| Compound | Symmetry | Functional | Overall single-axis fraction of the VBM spin texture (HSE06) [%] | HSE06 spin-splitting energy ΔE at the CBM [meV] | Linear spin-splitting coefficient at the conduction band minimum (HSE06) [eV Å] | Proportion of Rashba-type spin texture at the CB edge calculated with HSE06 [%] | Proportion of conduction band edge spin polarization along one axis, HSE06 hybrid functional [%] | HSE06 overall share of conduction-band-edge spins along a single axis [%] |
|---|---|---|---|---|---|---|---|---|
| tetragonal Ag₂CuPTe₄ | I4̄, #82 | HSE06 with spin-orbit coupling | 50 | 38 | 0.59 | 88 | 80 | 50 |